First-principles data

Calculations on the gas-phase reaction GaCl2(NEtMe) → GaCl2(NHMe) + C2H4 with transition-state theory on r2SCAN-D4//PBE0-D3(BJ) (remark: not checked against measurements) yield a log10 of the first-order rate coefficient at the high-pressure limit, in s⁻¹, at 200 °C of -17.3, a log10 of the first-order rate coefficient at the high-pressure limit, in s⁻¹, at 300 °C of -11.9 and a log10 of the first-order rate coefficient at the high-pressure limit, in s⁻¹, at 400 °C of -8.2.